Calculated properties

Calculations on GaN (wurtzite), In content 33.3% of cation sites ((0001) film, biaxial strain ε = -3%, one quasi-random cation arrangement in a Ga<sub>32</sub>In<sub>16</sub>N<sub>48</sub> cell) with r²SCAN+rVV10 (remark: not checked against measurements) yield a k<sub>t</sub>^2 of 0.9 %.

Calculations on InAs (F-43m) with C replacing 1.56% of the As atoms (2.8×10²⁰ cm⁻³) (regular array of uncharged dopant atoms, r2SCAN+rVV10-optimized cell of the undoped host, spin-orbit effects omitted) with TASK on r²SCAN geometries (remark: the same calculation in HSE06 missed its lab check) yield an upward shift of the absorption onset energy of 0.185 eV, an optical effective mass of holes m*<sub>opt</sub> of 0.459 mₑ and a ħω_p of 0.913 eV.

With RPBE, we obtain for a pseudomorphic W monolayer on Mo(110) (remark: the added element's arrangement is assumed) a workfunction of 4.73 eV.

With r2SCAN, we obtain for the Σ29 (423)[11-2] symmetric tilt grain boundary in diamond-cubic Si (remark: from thin grains and few k-points, so it can be tenths of an eV off) a highest occupied level vs. bulk VBM of -0.09 eV and a lowest unoccupied level measured from the bulk CBM of 0.27 eV.

With r²SCAN+rVV10, we obtain for a slab model of the orthorhombic Pca21 HfO<sub>2</sub> (011) surface (free-standing, 8 cation layers) (polar axis ∥ c, surface O-to-F exchange (2 F per O) at a coverage of 3 exchanged O per 37 Å² on each face) (remark: not checked against measurements) a layer-averaged cation Bader charge (cation layer 1, numbered from the positive face of the polarisation) of 2.71 e, a layer-averaged cation Bader charge (cation layer 2, numbered from the positive face of the polarisation) of 2.70 e, a layer-averaged cation Bader charge (cation layer 3, numbered from the positive face of the polarisation) of 2.67 e, a layer-averaged cation Bader charge (cation layer 4, numbered from the positive face of the polarisation) of 2.66 e, a layer-averaged cation Bader charge (cation layer 5, numbered from the positive face of the polarisation) of 2.67 e and a layer-averaged cation Bader charge (cation layer 6, numbered from the positive face of the polarisation) of 2.67 e.

With PBE0-D3(BJ), we obtain for gaseous Zn(NMe2)(OiPr) a R(Zn-N), central atom-ligand of 1.787 Å, a R(Zn-O), central atom-ligand of 1.762 Å, an IAO atomic charge at the Zn center of 1.37 e and a q<sub>Bader</sub>(Zn), central atom of 1.14 e.

Calculations on Mo(CO)6 adsorbed on a full inhibitor layer of 1,3-dimethylimidazol-2-ylidene (bound by IMe → IMe*; 0.9 per nm²) on amorphous Al<sub>2</sub>O<sub>3</sub> with 7.2 OH/nm² (slab cell with a surface area of 1.11 nm²) with transition-state theory on r²SCAN+rVV10 (remark: not checked against measurements; one patch of a glass that a learned potential made; the slab has a lower form; with estimated vibrations) yield an Arrhenius activation energy for molecular desorption (250 °C) of 0.75 eV, a log10(ν<sub>des</sub> / s⁻¹) for desorption of the intact molecule at 250 °C of 16.4, a base-10 logarithm of the rate constant for desorption of the intact molecule in s⁻¹ at 150 °C of 7.4, a base-10 logarithm of the rate constant for desorption of the intact molecule in s⁻¹ at 250 °C of 9.2 and a base-10 logarithm of the rate constant for desorption of the intact molecule in s⁻¹ at 350 °C of 10.3.

Calculations on Au on Al's site in θ-CuAl2 in I4/mcm with PBEsol (remark: not checked against measurements) yield a change in defect formation energy at -1.5% volumetric strain under hydrostatic deformation of 7 meV, a change in defect formation energy at +1.5% volumetric strain under hydrostatic deformation of -6 meV, a strain-induced change in formation energy, (001) biaxial strain of -2% of 86 meV, a strain-induced change in formation energy, (001) biaxial strain of +2% of -117 meV, a ΔE<sub>f</sub> at -1% strain under uniaxial stress along [100] of 14 meV and a ΔE<sub>f</sub> at +1% strain under uniaxial stress along [100] of -18 meV.

Calculations on the gas-phase dissociation AlF3(C2H4)⁻ (rearranged) → AlF3⁻ + C2H4 with ωB97M-V//ωB97X-D3(BJ) (remark: not checked against measurements) yield a fragmentation energy at 0 K of 1.23 eV.

Calculations on the reaction HfI4 → HfI3* + I* at a full inhibitor layer of pyridine (bound by pyridine → C5H4N* + ½ H2; 4.7 per nm²) on clean tungsten (110) surface (1.48 nm² supercell, gas pressure 10 Pa) with transition-state theory on optB88-vdW//r²SCAN+rVV10 (remark: not checked against measurements; from a constrained structure, not a true saddle; the inhibitors move aside, over an unknown barrier; with estimated vibrations) yield an Arrhenius parameter E<sub>a</sub> for the rate constant from the adsorbed state at 250 °C of 0.74 eV, a decadic logarithm of the rate coefficient in s⁻¹ for reaction out of the adsorbed state at 250 °C of 5.0, a log10 k<sub>r</sub> (reverse reaction, k<sub>r</sub> in s⁻¹) at 250 °C of 12.6 and a log10 of the one-way (forward) rate per site in s⁻¹ at 250 °C, with no reverse reaction of -4.0.

With LAK ΔSCF on r²SCAN geometries, we obtain for a metal with a share of the trapped electrons at an O vacancy (charge 0) in low-density amorphous InGaZnO<sub>4</sub> (4.75 g/cm³) (remark: not checked against measurements; a learned potential made the glass; some sites aren't minima in HSE06; some sites include a lasting rearrangement of the glass) a Ga 2p XPS binding-energy shift from the element's average in the defect-free film (mean over 16 Ga-occupied sites) of -0.45 eV, a minimum Ga 2p core-level shift (CLS) across 16 Ga sites, referenced to the mean Ga binding energy in the defect-free film of -0.92 eV, a Ga 2p binding energy minus its mean over Ga atoms in the defect-free film, highest of 16 sites where the atom in question is Ga of -0.03 eV, a 1σ spread of the Ga 2p core-level binding-energy shift over 16 sites where that atom is Ga of 0.31 eV, an In 3d XPS binding-energy shift from the element's average in the defect-free film (mean over 32 In-occupied sites) of -0.23 eV and a minimum In 3d core-level shift (CLS) across 32 In sites, referenced to the mean In binding energy in the defect-free film of -1.03 eV.

Calculations on Ti at the coincidence interface of Mo(110) with Ru(0001) (one solute atom per 1.05 nm², matched at 15:16 surface cells, rotated by 24.7°, Ru strained by 3% and 0.9%) with PBEsol (remark: not checked against measurements; an idealized interface, with no sites tried inside the Ru) yield a ΔE<sub>seg</sub> for the most stable segregation site, bulk Mo substitutional reference (negative = attractive) of -0.04 eV.

Calculations on the reaction [C2H5O]* + Hf(MeCp)2Me(OMe) → Me* + [C2H5O]Hf(MeCp)2(OMe) (Hf(MeCp)2Me(OMe) = methoxo(methyl)bis(methylcyclopentadienyl)hafnium) at a full inhibitor layer of ethanol (bound by EtOH → C2H5O* + ½ H2; 5.7 per nm²), less one molecule per cell, on clean ruthenium (0001) surface (slab cell with a surface area of 1.57 nm²) with optB88-vdW//r²SCAN+rVV10 (remark: not checked against measurements) yield a final-state energy with products adsorbed, relative to reactants at infinite separation of -0.71 eV.

With LDA, we obtain for a 5-layer stack of MoS2 in AbA BcB CbC BaB AbA stacking (stacking written from the bottom layer up, anion sites capitalized) (remark: not checked against measurements; the LDA lacks long-range dispersion) a layer-layer binding energy per vdW interface of 12.73 meV Å⁻².

With r²SCAN-D4//ωB97X-D3(BJ), we obtain for the gas-phase ion-pair formation e⁻ + c-C4H7F → C4H6F⁺ (SMILES F[C]1CCC1) + H⁻ + e⁻ (parent molecule: fluorocyclobutane) (remark: not checked against measurements) a thermochemical reaction threshold ΔE(0 K) of 10.38 eV.

With DD-r²SCAN, we obtain for W on Si's site in 4H-SiC in P63mc (on the quasi-cubic site of Si, net spin 1 μB at charge +1 and 2 μB at charge 0) a charge-state transition level (+/0) referenced to the VBM of 1.75 eV and a charge-state transition level (+/0) under the CBM of 1.75 eV. Experiment gives SiC (4H, P63mc) a defect level below the conduction band of 1.45 eV (for W, deep donor (+/0), approximate optical photoionization threshold, photo-induced absorption threshold).